DFT results

LaCa2SbN (space group No. 123) / r2SCAN / CIELAB lightness L*: 52 / CIELAB red-green coordinate a*: -3 / CIELAB yellow-blue coordinate b*: -15 / chroma (C*ab): 15
RhBaSi3 (space group No. 107) / r2SCAN / CIELAB lightness L*: 76 / CIELAB red-green coordinate a*: 4 / CIELAB yellow-blue coordinate b*: 8 / chroma (C*ab): 9
Pd5ScSi (space group No. 123) / r2SCAN / CIELAB lightness L*: 82 / CIELAB red-green coordinate a*: -3 / CIELAB yellow-blue coordinate b*: 1 / chroma (C*ab): 3
AlGaY (space group No. 12) / r2SCAN / CIELAB lightness L*: 78 / CIELAB red-green coordinate a*: -4 / CIELAB yellow-blue coordinate b*: -1 / chroma (C*ab): 4
InIrLi2 (space group No. 216) / r2SCAN / CIELAB lightness L*: 84 / CIELAB red-green coordinate a*: 1 / CIELAB yellow-blue coordinate b*: 6 / chroma (C*ab): 6
TaNbIn (space group I4mm) / r2SCAN / CIELAB lightness L*: 75 / CIELAB red-green coordinate a*: 1 / CIELAB yellow-blue coordinate b*: -1 / chroma (C*ab): 2
PdIn6Bi2 (space group P-62m) / r²SCAN+rVV10 / CIELAB lightness L*: 91 / CIELAB red-green coordinate a*: -2 / CIELAB yellow-blue coordinate b*: 1 / chroma (C*ab): 2
ZrNbHgC (space group P-3m1) / r2SCAN / CIELAB lightness L*: 76 / CIELAB red-green coordinate a*: 1 / CIELAB yellow-blue coordinate b*: 3 / chroma (C*ab): 3
Sn12Pd4Ca (space group No. 204) / r2SCAN / CIELAB lightness L*: 86 / CIELAB red-green coordinate a*: -2 / CIELAB yellow-blue coordinate b*: 2 / chroma (C*ab): 3
SnZn3Ba2 (space group No. 69) / r2SCAN / CIELAB lightness L*: 70 / CIELAB red-green coordinate a*: 11 / CIELAB yellow-blue coordinate b*: 5 / chroma (C*ab): 12
HfZrP (space group Pnma) / r2SCAN / CIELAB lightness L*: 76 / CIELAB red-green coordinate a*: 1 / CIELAB yellow-blue coordinate b*: 4 / chroma (C*ab): 4
CrTiB4 (space group No. 191) / r2SCAN / CIELAB lightness L*: 77 / CIELAB red-green coordinate a*: 2 / CIELAB yellow-blue coordinate b*: 3 / chroma (C*ab): 3
In3Pd12Sb (space group No. 123) / r2SCAN / CIELAB lightness L*: 84 / CIELAB red-green coordinate a*: -2 / CIELAB yellow-blue coordinate b*: 1 / chroma (C*ab): 2
SrCuGaAl (space group R3m) / r2SCAN / CIELAB lightness L*: 72 / CIELAB red-green coordinate a*: 2 / CIELAB yellow-blue coordinate b*: -4 / chroma (C*ab): 5
Fe4Si (space group No. 87) / r2SCAN / CIELAB lightness L*: 78 / CIELAB red-green coordinate a*: 0.00 / CIELAB yellow-blue coordinate b*: 2 / chroma (C*ab): 2
Ga4Au3Sr2Sb (space group No. 115) / r2SCAN / CIELAB lightness L*: 79 / CIELAB red-green coordinate a*: 3 / CIELAB yellow-blue coordinate b*: 0.00 / chroma (C*ab): 3